Calculated properties

crystal, space group, case, method, remark, result
α-cristobalite SiO2(101) with 4.9 single silanols per nm², -, "band of the Si-O stretch of OH bonded to Si (mixed with the bend of OH bonded to Si; motion of the slab's own bonds; 7 modes per cell) at the reacting site before the step O-H* + Si(nPr)(OMe)3 → O-Si(OMe)3* + C3H8, 1.6 nm² cell", r2SCAN+rVV10, not checked against measurements, IR intensity per cell from the dynamic dipole normal to the surface 590 km/mol
α-Al2O3, R-3c, "La on Al's site next to Y on Al's site, charge +1, spin 1/2, about C1 symmetry, nucleus: La with 10 O at 2.15 to 3.01 Å, part of the defect, 4.1 Å from the atom with the most spin", r2SCAN on HSE06 geometries, the isotropic part lacks core polarization, isotropic part of the ¹³⁹La hyperfine tensor 51.8 MHz; ¹³⁹La dipolar hyperfine term A_dip (A∥ = A_iso + 2A_dip) 66.5 MHz
Si2Cl6 adsorbed on Si-terminated TaSi2(10-12) precovered with 6.5 Br per nm², -, 1.53 nm² cell, r2SCAN+rVV10//rev-vdW-DF2, the same calculation in rev-vdW-DF2 missed its lab check on clean surfaces, adsorption energy E_ads (negative = bound) -0.49 eV; coverage-induced change in adsorption energy from the clean surface (positive if weaker) 0.05 eV
reaction AlH3(N(CH3)3)* → AlH2(N(CH3)3)* + H* on Al-terminated θ-CuAl2(001) precovered with 0.5 iPr-amd per nm², -, "1.83 nm² cell, iPr-amd: N,N'-diisopropylacetamidinate", rev-vdW-DF2, this method missed its lab check on clean surfaces' barriers; the clean surface's cell may differ in width, "transition-state energy relative to that on the clean surface, both referenced to the gas phase 0.09 eV"
bare tungsten (110) substrate, -, "band of the W-C stretch of CH bonded to two C and W (mixed with the skeletal bend at CH bonded to two C and W; skeletal bend at C bonded to two C, N and two W; the higher in wavenumber of 2 such; one mode per cell) at the reacting site after the step aniline → NHPh* + H* (aniline dissociates at a bond to H), cell area 1.1 nm²", r2SCAN+rVV10, such values missed their lab check in r2SCAN+rVV10; the product may have lower forms, harmonic frequency 543 cm^-1
niobium adatom on rhodium (110), -, -, r2SCAN+rVV10, "this method missed its lab check on barriers; the adatom is metastable, as it's lower once it enters or rearranges the surface; the slab's magnetism may be an artefact", "surface migration energy by the hopping mechanism, easiest direction 0.256 eV; surface migration energy by the hopping mechanism, second easiest direction 1.778 eV; exchange-mechanism migration barrier of the adatom at the surface 0.271 eV"
monoclinic HfO2, -, Au interstitial defect, DD-RSH-CAM, this charge state isn't settled, "shortest Au–Hf separation, defect charge -5 2.50 Å"
Cl in hcp Ru at the symmetric tilt grain boundary with boundary plane (11-24) and rotation axis [1-100], -, "solute on the most highly compressed Ru site, 0.65 nm² of boundary per solute atom", DFT (r2SCAN), this method missed its lab check, E_seg relative to a substitutional site in bulk Ru (negative if bound) -0.58 eV